Formula	experimental value	Method	Remark	Result
In0.6875Al0.1875Ga0.125As0.6875P0.3125/indium phosphide heterostructure, pseudomorphic on InP(001)	-	HSE06 + spin-orbit coupling	-	ΔE_c (InP relative to In0.6875Al0.1875Ga0.125As0.6875P0.3125) 0.0563 eV; ΔE_v (In0.6875Al0.1875Ga0.125As0.6875P0.3125 relative to InP) 0.233 eV; computed band gap E_g of In0.6875Al0.1875Ga0.125As0.6875P0.3125 1.09 eV; computed band gap E_g of InP 1.38 eV
GaAs0.4375P0.5625/AlAs on GaAs(001)	-	HSE06 + spin-orbit coupling	-	ΔE_c (AlAs relative to GaAs0.4375P0.5625) -0.161 eV; ΔE_v (GaAs0.4375P0.5625 relative to AlAs) 0.422 eV; computed band gap E_g of GaAs0.4375P0.5625 1.71 eV; computed band gap E_g of AlAs 1.97 eV
AlxGa1−xAs (x = 0.3125)/GaAs1−xPx (x = 0.8125) heterostructure, pseudomorphic on GaAs(001)	-	HSE06 + spin-orbit coupling	-	ΔE_c (GaAs0.1875P0.8125 relative to Al0.3125Ga0.6875As) -0.130 eV; ΔE_v (Al0.3125Ga0.6875As relative to GaAs0.1875P0.8125) 0.0454 eV; computed band gap E_g of Al0.3125Ga0.6875As 1.72 eV; computed band gap E_g of GaAs0.1875P0.8125 1.63 eV
KTa0.5Nb0.5O3/La0.5Y0.5ScO3 on KNbO3(001)	-	a dielectric-dependent hybrid + spin-orbit coupling	this method failed a lab check: barrier for electrons	ΔE_c (La0.5Y0.5ScO3 relative to KTa0.5Nb0.5O3) 2.97 eV
Al0.25Ga0.75As0.375P0.625/GaAs on GaAs(001)	-	HSE06 + spin-orbit coupling	-	ΔE_c (GaAs relative to Al0.25Ga0.75As0.375P0.625) -0.159 eV; ΔE_v (Al0.25Ga0.75As0.375P0.625 relative to GaAs) -0.313 eV; computed band gap E_g of Al0.25Ga0.75As0.375P0.625 1.78 eV; computed band gap E_g of GaAs 1.30 eV
gallium antimonide/InxAl1−xAs (x = 0.5625) heterostructure, pseudomorphic on GaSb(001)	-	HSE06 + spin-orbit coupling	-	ΔE_c (In0.5625Al0.4375As relative to GaSb) -0.376 eV; ΔE_v (GaSb relative to In0.5625Al0.4375As) 0.674 eV; computed band gap E_g of GaSb 0.589 eV; computed band gap E_g of In0.5625Al0.4375As 0.887 eV
Al0.0625Ga0.9375As0.375P0.625/In0.0625Al0.375Ga0.5625As0.125P0.875 on GaAs(001)	-	HSE06 + spin-orbit coupling	-	ΔE_c (In0.0625Al0.375Ga0.5625As0.125P0.875 relative to Al0.0625Ga0.9375As0.375P0.625) -0.150 eV; ΔE_v (Al0.0625Ga0.9375As0.375P0.625 relative to In0.0625Al0.375Ga0.5625As0.125P0.875) 0.288 eV; computed band gap E_g of Al0.0625Ga0.9375As0.375P0.625 1.71 eV; computed band gap E_g of In0.0625Al0.375Ga0.5625As0.125P0.875 1.84 eV
InxGa1−xAs (x = 0.3125)/GaAs1−xSbx (x = 0.25) heterostructure, pseudomorphic on GaAs(001)	-	HSE06 + spin-orbit coupling	-	ΔE_c (GaAs0.75Sb0.25 relative to In0.3125Ga0.6875As) 0.313 eV; ΔE_v (In0.3125Ga0.6875As relative to GaAs0.75Sb0.25) -0.250 eV; computed band gap E_g of In0.3125Ga0.6875As 0.878 eV; computed band gap E_g of GaAs0.75Sb0.25 0.941 eV
aluminum arsenide/gallium arsenide heterostructure, pseudomorphic on In0.25Al0.75As(001)	the interface of AlAs with GaAs: valence band offset 0.45 eV (in size, hole density versus spacer); the interface of GaAs with AlAs: conduction band offset 0.29 eV (AlAs's edge is the higher, 300 K)	HSE06 + spin-orbit coupling	-	ΔE_c (GaAs relative to AlAs) -0.227 eV; ΔE_v (AlAs relative to GaAs) -0.599 eV; computed band gap E_g of AlAs 1.82 eV; computed band gap E_g of GaAs 0.997 eV
ZnxCd1−xSe (x = 0.375)/ZnxCd1−xSe (x = 0.1875) heterostructure, pseudomorphic on InP(001)	-	HSE06 + spin-orbit coupling	-	ΔE_c (Zn0.1875Cd0.8125Se relative to Zn0.375Cd0.625Se) -0.139 eV; ΔE_v (Zn0.375Cd0.625Se relative to Zn0.1875Cd0.8125Se) -0.0213 eV; computed band gap E_g of Zn0.375Cd0.625Se 1.62 eV; computed band gap E_g of Zn0.1875Cd0.8125Se 1.46 eV
Si0.34375Ge0.65625/Si0.875Ge0.125 on Si0.75Ge0.25(110)	-	HSE06 + spin-orbit coupling	-	ΔE_c (Si0.875Ge0.125 relative to Si0.34375Ge0.65625) -0.197 eV; ΔE_v (Si0.34375Ge0.65625 relative to Si0.875Ge0.125) 0.520 eV; computed band gap E_g of Si0.34375Ge0.65625 0.728 eV; computed band gap E_g of Si0.875Ge0.125 1.05 eV
β-Al0.25In0.25Ga1.5O3/β-Al0.5Ga1.5O3 on β-Al0.25In0.25Ga1.5O3(010)	-	a dielectric-dependent hybrid + spin-orbit coupling	-	ΔE_c (β-Al0.5Ga1.5O3 relative to β-Al0.25In0.25Ga1.5O3) 0.449 eV; computed band gap E_g of β-Al0.25In0.25Ga1.5O3 4.94 eV; computed band gap E_g of β-Al0.5Ga1.5O3 5.32 eV
MgxZn1−xO (x = 0.1875)/MgxZn1−xO (x = 0.0625) heterostructure, pseudomorphic on GaN(10−10)	-	HSE06 + spin-orbit coupling	-	ΔE_c (Mg0.0625Zn0.9375O relative to Mg0.1875Zn0.8125O) -0.150 eV; computed band gap E_g of Mg0.1875Zn0.8125O 2.85 eV; computed band gap E_g of Mg0.0625Zn0.9375O 2.61 eV
In0.0625Al0.4375Ga0.5N/gallium nitride heterostructure, pseudomorphic on GaN(0001)	-	HSE06 + spin-orbit coupling	-	ΔE_c (GaN relative to In0.0625Al0.4375Ga0.5N) -0.318 eV; computed band gap E_g of In0.0625Al0.4375Ga0.5N 3.83 eV; computed band gap E_g of GaN 3.22 eV
ZnxCd1−xSe (x = 0.375)/Cd0.6875Mg0.3125S0.625Se0.375 heterostructure, pseudomorphic on InP(001)	-	HSE06 + spin-orbit coupling	-	ΔE_c (Cd0.6875Mg0.3125S0.625Se0.375 relative to Zn0.375Cd0.625Se) 0.194 eV; ΔE_v (Zn0.375Cd0.625Se relative to Cd0.6875Mg0.3125S0.625Se0.375) 0.494 eV; computed band gap E_g of Zn0.375Cd0.625Se 1.62 eV; computed band gap E_g of Cd0.6875Mg0.3125S0.625Se0.375 2.31 eV
cadmium selenide/HgxCd1−xSe (x = 0.1875) heterostructure, pseudomorphic on CdSe(001)	-	HSE06 + spin-orbit coupling	-	ΔE_c (Hg0.1875Cd0.8125Se relative to CdSe) -0.226 eV; ΔE_v (CdSe relative to Hg0.1875Cd0.8125Se) -0.125 eV; computed band gap E_g of CdSe 1.39 eV; computed band gap E_g of Hg0.1875Cd0.8125Se 1.04 eV